the gas-phase protolysis GeClI3 + HI → GeI4 + HCl
functional: transition-state theory with Eckart tunneling on r2SCAN-D4//ωB97X-D3(BJ)
remark: the same calculation in ωB97M-V missed its lab check on rates
log10 of the high-pressure-limit rate constant (cm³ molecule⁻¹ s⁻¹) at 100 °C: -30.9
log10 of the high-pressure-limit rate constant (cm³ molecule⁻¹ s⁻¹) at 200 °C: -27.2
log10 of the high-pressure-limit rate constant (cm³ molecule⁻¹ s⁻¹) at 300 °C: -24.8
log10 of the high-pressure-limit rate constant (cm³ molecule⁻¹ s⁻¹) at 400 °C: -23.1

gas-phase conversion of Al(CH₃)₂Cl to Al(CH₃)(PH₂)Cl via protonolysis by PH₃ with release of CH₄
functional: transition-state theory with Eckart tunneling on ωB97M-V//ωB97X-D3(BJ)
remark: this method missed its lab check on rates
log10 of the high-pressure-limit rate constant (cm³ molecule⁻¹ s⁻¹) at 100 °C: -28.4
log10 of the high-pressure-limit rate constant (cm³ molecule⁻¹ s⁻¹) at 200 °C: -25.3
log10 of the high-pressure-limit rate constant (cm³ molecule⁻¹ s⁻¹) at 300 °C: -23.2
log10 of the high-pressure-limit rate constant (cm³ molecule⁻¹ s⁻¹) at 400 °C: -21.7

exchange reaction SiHCl₃(g) + In(CH₃)₃(g) → SiCl₃CH₃(g) + InH(CH₃)₂(g)
functional: transition-state theory with Eckart tunneling on r2SCAN-D4//ωB97X-D3(BJ)
remark: not checked against measurements
log10 of the high-pressure-limit rate constant (cm³ molecule⁻¹ s⁻¹) at 100 °C: -27.6
log10 of the high-pressure-limit rate constant (cm³ molecule⁻¹ s⁻¹) at 200 °C: -25.1
log10 of the high-pressure-limit rate constant (cm³ molecule⁻¹ s⁻¹) at 300 °C: -23.4
log10 of the high-pressure-limit rate constant (cm³ molecule⁻¹ s⁻¹) at 400 °C: -22.2

gas-phase silylation Hf(N(CH3)2)3Cp + SiH4 → Hf(N(CH3)2)2(SiH3)Cp + HN(CH3)2
functional: transition-state theory with Eckart tunneling on r2SCAN-D4//ωB97X-D3(BJ)
remark: not checked against measurements
log10 of the high-pressure-limit rate constant (cm³ molecule⁻¹ s⁻¹) at 100 °C: -30.3
log10 of the high-pressure-limit rate constant (cm³ molecule⁻¹ s⁻¹) at 200 °C: -26.8
log10 of the high-pressure-limit rate constant (cm³ molecule⁻¹ s⁻¹) at 300 °C: -24.5
log10 of the high-pressure-limit rate constant (cm³ molecule⁻¹ s⁻¹) at 400 °C: -22.8

oxidative addition reaction Pt(CH₃)₂(CO) + SiH₂Cl₂ → Pt(SiH₂Cl)(CH₃)₂Cl(CO) in the gas phase
functional: transition-state theory with Eckart tunneling on PW6B95-D3(BJ)//ωB97X-D3(BJ)
remark: the same calculation in ωB97M-V missed its lab check on rates; overstated, as the saddle lies below the reactants; may be far slower at low pressure
log10 of the high-pressure-limit rate constant (cm³ molecule⁻¹ s⁻¹) at 100 °C: -13.3
log10 of the high-pressure-limit rate constant (cm³ molecule⁻¹ s⁻¹) at 200 °C: -13.8
log10 of the high-pressure-limit rate constant (cm³ molecule⁻¹ s⁻¹) at 300 °C: -14.1
log10 of the high-pressure-limit rate constant (cm³ molecule⁻¹ s⁻¹) at 400 °C: -14.3

gas-phase abstraction Ti(N(CH3)2)2Cl2 + H → Ti(N(CH3)2)2Cl + HCl
functional: transition-state theory with Eckart tunneling on ωB97M-V//ωB97X-D3(BJ)
remark: not checked against measurements; a lower saddle may exist
log10 of the high-pressure-limit rate constant (cm³ molecule⁻¹ s⁻¹) at 100 °C: -16.8
log10 of the high-pressure-limit rate constant (cm³ molecule⁻¹ s⁻¹) at 200 °C: -15.9
log10 of the high-pressure-limit rate constant (cm³ molecule⁻¹ s⁻¹) at 300 °C: -15.1
log10 of the high-pressure-limit rate constant (cm³ molecule⁻¹ s⁻¹) at 400 °C: -14.5

gas-phase reaction Ru(C2H5)(C5H5)(CO)2 + CH₃SH → Ru(C₂H₅)(CH₃S)(CO)₂ + C5H6
functional: transition-state theory with Eckart tunneling on PW6B95-D3(BJ)//ωB97X-D3(BJ)
remark: the same calculation in ωB97M-V missed its lab check on rates; part of the path wasn't followed, so the barrier may be higher
log10 of the high-pressure-limit rate constant (cm³ molecule⁻¹ s⁻¹) at 100 °C: -31.7
log10 of the high-pressure-limit rate constant (cm³ molecule⁻¹ s⁻¹) at 200 °C: -28.2
log10 of the high-pressure-limit rate constant (cm³ molecule⁻¹ s⁻¹) at 300 °C: -25.9
log10 of the high-pressure-limit rate constant (cm³ molecule⁻¹ s⁻¹) at 400 °C: -24.2

gas-phase conversion of RhF₆ to Rh(CH₃O)F₅ via protonolysis by CH₃OH with release of HF
functional: transition-state theory with Eckart tunneling on ωB97M-V//ωB97X-D3(BJ)
remark: this method missed its lab check on rates; in ωB97M-V at 300 °C it's limited by collisions, so only an upper bound; a structure keeps a stray imaginary mode; needs a change of spin, so may be far slower; overstated, as the saddle lies below the reactants
decadic logarithm of the limiting high-pressure rate constant k∞ in cm³ molecule⁻¹ s⁻¹ at 100 °C on the quartet potential energy surface: -9.4
decadic logarithm of the limiting high-pressure rate constant k∞ in cm³ molecule⁻¹ s⁻¹ at 200 °C on the quartet potential energy surface: -9.3
decadic logarithm of the limiting high-pressure rate constant k∞ in cm³ molecule⁻¹ s⁻¹ at 300 °C on the quartet potential energy surface: -9.3
decadic logarithm of the limiting high-pressure rate constant k∞ in cm³ molecule⁻¹ s⁻¹ at 400 °C on the quartet potential energy surface: -9.3

protolytic ligand substitution of WCl₆(g) with (CH₃)₃CNH₂(g) that produces W((CH₃)₃CNH)Cl₅(g) and releases HCl(g)
functional: transition-state theory with Eckart tunneling on PBE0-D3(BJ)//ωB97X-D3(BJ)
remark: the same calculation in ωB97M-V missed its lab check on rates
log10 of the high-pressure-limit rate constant (cm³ molecule⁻¹ s⁻¹) at 100 °C: -26.7
log10 of the high-pressure-limit rate constant (cm³ molecule⁻¹ s⁻¹) at 200 °C: -24.2
log10 of the high-pressure-limit rate constant (cm³ molecule⁻¹ s⁻¹) at 300 °C: -22.6
log10 of the high-pressure-limit rate constant (cm³ molecule⁻¹ s⁻¹) at 400 °C: -21.5

exchange reaction RhF₆(g) + TiCl₄(g) → RhClF₅(g) + TiCl₃F(g)
functional: transition-state theory with Eckart tunneling on PW6B95-D3(BJ)//ωB97X-D3(BJ)
remark: not checked against measurements; in ωB97M-V at 300 °C it's limited by collisions, so only an upper bound; overstated, as the saddle lies below the reactants; the pair may be trapped as a complex
log10 of the high-pressure-limit rate constant (cm³ molecule⁻¹ s⁻¹) at 100 °C: -9.7
log10 of the high-pressure-limit rate constant (cm³ molecule⁻¹ s⁻¹) at 200 °C: -9.6
log10 of the high-pressure-limit rate constant (cm³ molecule⁻¹ s⁻¹) at 300 °C: -9.6
log10 of the high-pressure-limit rate constant (cm³ molecule⁻¹ s⁻¹) at 400 °C: -9.6

the gas-phase abstraction SiH2I2 + NH2 → SiHI2 + NH3
functional: transition-state theory with Eckart tunneling on PBE0-D3(BJ)//ωB97X-D3(BJ)
log10 of the high-pressure-limit rate constant (cm³ molecule⁻¹ s⁻¹) at 100 °C: -12.1
log10 of the high-pressure-limit rate constant (cm³ molecule⁻¹ s⁻¹) at 200 °C: -12.2
log10 of the high-pressure-limit rate constant (cm³ molecule⁻¹ s⁻¹) at 300 °C: -12.3
log10 of the high-pressure-limit rate constant (cm³ molecule⁻¹ s⁻¹) at 400 °C: -12.3

the gas-phase ligand exchange Ta(CH3)3Cl2 + GeH4 → TaH(CH3)2Cl2 + GeH3CH3
functional: transition-state theory with Eckart tunneling on PBE0-D3(BJ)//ωB97X-D3(BJ)
remark: not checked against measurements
log10 of the high-pressure-limit rate constant (cm³ molecule⁻¹ s⁻¹) at 100 °C: -34.3
log10 of the high-pressure-limit rate constant (cm³ molecule⁻¹ s⁻¹) at 200 °C: -30.1
log10 of the high-pressure-limit rate constant (cm³ molecule⁻¹ s⁻¹) at 300 °C: -27.3
log10 of the high-pressure-limit rate constant (cm³ molecule⁻¹ s⁻¹) at 400 °C: -25.3